Computed values

When ordered Sn₀.₂₅Ge₀.₅Si₀.₂₅O₂ (space group No. 71) is calculated with SevenNet-l3i5 (machine-learned potential), the ΔEf is -1.79 eV atom⁻¹.
When Ge₃C₅ (space group No. 1) is calculated with HSE, the ΔEf is 0.82 eV atom⁻¹.
When CuHg₂GaSe₂S₂ (space group No. 1) is calculated with vdW-DF-cx, the ΔEf is -0.43 eV atom⁻¹.
When TaW₂CN₂ (space group No. 8) is calculated with SevenNet-0 (machine-learned potential), the ΔEf is -0.38 eV atom⁻¹.
When Sn2S3Te (space group Pm) is calculated with optPBE-vdW, the ΔEf is -0.36 eV atom⁻¹.
When TiIr₂ (space group No. 65) is calculated with OFR2 (remark: doubtful: it includes the strain energy of another functional's geometry), the ΔEf is -0.82 eV atom⁻¹.
We ran HSE06+D3(BJ) on YBiS₂Se (space group No. 10) and found that its ΔEf is -1.38 eV atom⁻¹.
When ScHfAuZn (space group No. 99) is calculated with r²SCAN, the ΔEf is -0.48 eV atom⁻¹.
We ran r²SCAN on Hf3PtS7Te (space group R3m) and found that its ΔEf is -1.29 eV atom⁻¹.
When Zr4Ru (space group I4/m) is calculated with PET-MAD-S 1.6 (machine-learned potential), the ΔEf is -0.26 eV atom⁻¹.
When SrZnGa2Sn (space group Imm2) is calculated with HSE (remark: doubtful: it includes the strain energy of another functional's geometry), the ΔEf is -0.37 eV atom⁻¹.
We ran GAM on Mg₃Ni₂Pd₄Sb₃ (space group No. 44) and found that its ΔEf is -0.45 eV atom⁻¹.